DFT results

We ran optB86b-vdW on a (100) slab of MgLaIrGe2 in I-4m2 (10.4 Å thick layer) and found that its electronic DOS in a window of about ±0.2 eV centered on the Fermi energy is 0.576 states/eV per atom.
We ran DFT-PBEsol on a Sb dopant on a Ge site (8-fold site) in Co7Ge3Si in P3m1 (dopant: Sb, 8.33%) and found that its cell length a is 3.889 Å, its c lattice constant is 9.821 Å, its average distance from the dopant site to its 8 nearest neighbors is 2.553 Å and its change in cell volume per atom is 0.935 %.
We ran DFT-HSE06 on a neutral H interstitial defect in LaNiCu11 in P-1 (26-atom simulation cell) and found that its electronic DOS in a window of about ±0.4 eV centered on the Fermi energy is 0.266 states/eV per atom.
When a (10-10) slab of NaTl2CrCl6 in P-3m1 (11.9 Å thick layer) is calculated with DFT-PBEsol, the magnetization M is 0.30 μ_B/atom.
We ran PBEsol+DMFT on the (010) surface of MgRh3In2 in Cmmm (6.7 Å film) and found that its max. long-lived d moment (PM state) is 0.094 Bohr magnetons, its maximum instantaneous local moment of a d shell is 1.116 Bohr magnetons and its effective mass enhancement is 1.165.
We ran r2SCAN+D3(BJ) on Si substituting for S (site 3 of 3) in HfS3 in P21/m (1 in 24) and found that its total spin magnetic moment of the cell is 2 Bohr magnetons and its maximum site-projected spin moment is 0.619 Bohr magnetons.
We ran DFT-PBEsol on a (110) slab of Ba5Ag in P4/mmm (5.9 Å thick layer) and found that its electronic DOS in a window of about ±0.2 eV centered on the Fermi energy is 1.437 states/eV per atom.
We ran HSE12 on a (10-10) slab of KFeMo2O8 in P-3m1 (9.8 Å thick layer) and found that its electron affinity is 4.06 eV.
We ran DFT-HSE06 on a (11-20) slab of KZnP in P-6m2 (8.1 Å thick layer) and found that its ionisation energy is 3.82 eV.
When a (001) slab of Zr2NiCu in P2_1/m (17.8 Å thick layer) is calculated with vdW-DF3-opt1, the electronic DOS in a window of about ±0.2 eV centered on the Fermi energy is 0.979 states/eV per atom.
When BaRhIrSn2 in I-4m2 is calculated with r2SCAN+SOC, the electronic DOS in a window of about ±0.2 eV centered on the Fermi energy is 0.363 states/eV per atom.
We ran rev-vdW-DF2 on neutral Te on the S site (next to 2 Cd and 2 Hg) in ordered Cd0.5Hg0.5S0.5Te0.5 in Pm (24-atom supercell, referenced to the pure elements) (remark: doubtful: it includes the strain energy of another functional's geometry) and found that its formation enthalpy is 0.71 eV.